Simulation summary

Within HSE, the Mo<sub>3</sub>Ta<sub>2</sub> (110) surface [P4/mmm] (t<sub>film</sub> = 6.7 Å) (remark: doubtful: it includes the strain energy of another functional's geometry) is found to have a surface energy γ of 3.23 J m⁻².
the YMg<sub>3</sub>Ca<sub>2</sub> (110) surface [P4/mmm] (t<sub>film</sub> = 8.1 Å) was studied in r2SCAN+D3(BJ), where its surface energy γ equals 0.88 J m⁻².
the Al<sub>2</sub>GeS (110) surface [I-42d] (t<sub>film</sub> = 3.9 Å) was studied in GGA-PBEsol, where its surface energy γ equals 0.57 J m⁻².
the Mo<sub>3</sub>Ti<sub>2</sub> (11-20) surface [R-3m] (t<sub>film</sub> = 11.0 Å) was studied in EAM (force field), where its surface energy γ equals 1.81 J m⁻².
Within HSE, the WVTaSi<sub>6</sub> (010) surface [Fmm2] (t<sub>film</sub> = 4.0 Å) (remark: doubtful: it includes the strain energy of another functional's geometry) is found to have a surface energy γ of 2.41 J m⁻².
The (001) surface of Hf2Pt3 [I4/mmm] (14.6 Å film) was studied in GGA-PBEsol, where its surface energy γ equals 2.32 J m⁻².
Within HISS, the Cd<sub>5</sub>SSe<sub>2</sub>Te<sub>2</sub> (010) surface [Cm] (t<sub>film</sub> = 8.8 Å) (remark: doubtful: it includes the strain energy of another functional's geometry) is found to have a surface energy γ of 0.30 J m⁻².
Within r²SCAN, the (001) surface of Ba5Sb4 [Cmce] (9.0 Å film) is found to have a surface energy γ of 0.42 J m⁻².